Q: What does DFT (PBEsol) give for Al5BP6 (No. 156)?
A: The hole mass (harmonic mean over directions) is 0.401 m_e.

Q: What does DFT (PBE) give for rhombohedral Ba2BiTaO6 ((0001)-plane biaxial strain: +2%) (remark: doubtful)?
A: The hole mass (harmonic mean over directions) is 0.455 m_e.

Q: What does GFN1-xTB (tight binding) give for a nanosheet of ZrPtS2Se2 (uniaxial strain of +1.5% parallel to the shortest primitive vector)?
A: The hole mass (harmonic mean over directions) is 1.501 m_e, the energy relative to the unstrained cell is 1.335 meV/atom and the uniaxial stress, positive in tension is 0.760 N/m.

Q: What does r2SCAN meta-GGA give for hafnium silicate (No. 69) (under uniaxial strain of -0.8% in the [010] direction) (remark: doubtful)?
A: The hole mass (harmonic mean over directions) is 1.788 m_e.

Task: estimate the DFT (PBE) result for ZnSnO3 (C2/m) (remark: doubtful: the differences between the cells may be largely numerical noise or rounding).
Answer: hole mass (harmonic mean over directions) 3.040 m_e

Task: estimate the DFT (PBE) result for hafnium germanate (No. 115) (at 16 GPa) (remark: doubtful).
Answer: hole mass (harmonic mean over directions) 1.457 m_e

Task: estimate the DFT (PBEsol) result for ScAl3O6 (No. 164).
Answer: hole mass (harmonic mean over directions) 0.814 m_e

Task: estimate the rev-vdW-DF2 result for GeBi2Sb2Te7 (No. 164).
Answer: hole mass (harmonic mean over directions) 0.075 m_e

Task: estimate the r2SCAN meta-GGA result for K6ZnS4 (No. 186) (under uniaxial strain of -0.75% in the [11-20] direction) (remark: doubtful).
Answer: hole mass (harmonic mean over directions) 1.645 m_e

Q: What does r2SCAN+rVV10+SOC give for PbCdPF (No. 129)?
A: The hole mass (harmonic mean over directions) is 0.619 m_e, the elastic constant C11 is 118.8 GPa, the elastic constant C12 is 40.12 GPa, the elastic constant C13 is 44.69 GPa and the elastic constant C33 is 77.81 GPa.

Q: What does PW91 give for SrAl2B2S7 (R32) (remark: doubtful)?
A: The hole mass (harmonic mean over directions) is 3.636 m_e.

Q: What does DFT (PBEsol) give for InGaAlN3 (No. 156) (+2.25% (0001) biaxial strain, out-of-plane dimension fixed)?
A: The hole mass (harmonic mean over directions) is 0.444 m_e, the energy relative to the unstrained cell is 14.41 meV/atom and the mean in-plane stress, positive in tension is 8.055 GPa.

Q: What does DFT (PBEsol) give for Cs2SnCdI6 (No. 83) ((100)-plane biaxial strain: -0.75%)?
A: The hole mass (harmonic mean over directions) is 0.289 m_e.

Task: estimate the DFT (PBEsol) result for quartz (silica) (No. 154) (under uniaxial strain of +2% in the [11-20] direction) (remark: doubtful).
Answer: hole mass (harmonic mean over directions) 3.617 m_e

Q: What does mBJ give for Mg3Y2As4 (No. 215)?
A: The hole mass (harmonic mean over directions) is 0.608 m_e.

Task: estimate the DFT (PBEsol) result for Ca2MgH4Bi2O10 (No. 2) (remark: doubtful).
Answer: hole mass (harmonic mean over directions) 3.436 m_e

Q: What does DFT (PBE) give for Ba2LaNbS6 (No. 12)?
A: The hole mass (harmonic mean over directions) is 1.436 m_e.

Q: What does DFT (PBE) give for ScBi2FeO6 (R3) (+2% biaxial strain in the (0001) plane, other dimensions held)?
A: The hole mass (harmonic mean over directions) is 3.061 m_e, the largest spin moment on one atom is 3.925 μB, the energy relative to the unstrained cell is 8.203 meV/atom and the mean in-plane stress, positive in tension is 4.826 GPa.

Task: estimate the r2SCAN meta-GGA result for K2AgSbS4 (No. 70).
Answer: hole mass (harmonic mean over directions) 1.583 m_e

Q: What does rev-vdW-DF2 give for ordered W0.25Mo0.75O2 (No. 187)?
A: The hole mass (harmonic mean over directions) is 0.564 m_e.

Q: What does DFT (PBE) give for ordered SnSe1.25S0.75 (No. 8) (remark: doubtful)?
A: The hole mass (harmonic mean over directions) is 0.651 m_e.

Task: estimate the DFT (PBE) result for ZnSiN2 (R3m).
Answer: hole mass (harmonic mean over directions) 0.527 m_e

Q: What does r2SCAN meta-GGA give for LaLuIn2O6 (No. 121)?
A: The hole mass (harmonic mean over directions) is 0.807 m_e.

Q: What does DFT (PBE) give for ordered Cs0.5Rb0.5Cl0.75Br0.25 (No. 99) (remark: doubtful)?
A: The hole mass (harmonic mean over directions) is 1.900 m_e.

Task: estimate the r2SCAN meta-GGA result for TiGeSi2O8 (Immm).
Answer: hole mass (harmonic mean over directions) 1.468 m_e

Q: What does DFT (PBE) give for Hf3GeO8 (No. 25) (at 12 GPa) (remark: doubtful)?
A: The hole mass (harmonic mean over directions) is 1.554 m_e.

Task: estimate the PBE+D3(BJ) result for ordered Sn0.5Ge1.5SiN4 (No. 6) ((001)-plane biaxial strain: +0.5%).
Answer: hole mass (harmonic mean over directions) 2.474 m_e, energy relative to the unstrained cell 0.504 meV/atom and mean in-plane stress, positive in tension 1.285 GPa

Q: What does MS2 give for ordered LiTa0.5Nb0.5O3 (No. 83) (remark: doubtful)?
A: The hole mass (harmonic mean over directions) is 1.760 m_e.

Task: estimate the PBE+D3(BJ) result for GeSi2O6 (C222) (at 6 GPa) (remark: doubtful).
Answer: hole mass (harmonic mean over directions) 2.344 m_e

Task: estimate the rSCAN result for a nanosheet of ordered Hf0.5Zr0.5Se2 (+1% in-plane biaxial strain).
Answer: hole mass (harmonic mean over directions) 0.192 m_e

Task: estimate the DFT-LDA result for HgZnS2 (P3m1).
Answer: hole mass (harmonic mean over directions) 0.145 m_e

Task: estimate the optB88-vdW result for elpasolite cesium sodium indium chloride (remark: doubtful).
Answer: hole mass (harmonic mean over directions) 1.626 m_e